[r²SCAN+rVV10] Bi2CrS4 (space group Pnma, #62): calculated band gap Eg = 0.00 eV